{"formula": "WF6 over W(110) half covered by a (2×1) O adlayer in threefold hollows", "case": "undissociated, 0.88 molecules/nm²", "xc": "vdW-DF2", "shortest bond from adsorbate W to surface O [Å]": 2.09}
{"formula": "In(NMe2)3 adsorbed on hydroxylated wurtzite ZnO(0001), with 5.6 bridging OH per nm²", "case": "undissociated, 0.92 molecules/nm²", "xc": "rev-vdW-DF2//r²SCAN+rVV10", "remark": "not checked against measurements; the slab has an unscreened polarization field; counts from the monomer, though the vapour can be largely dimers; a bond of the surface opens", "E_ads (negative for stable adsorption) [eV]": -3.22}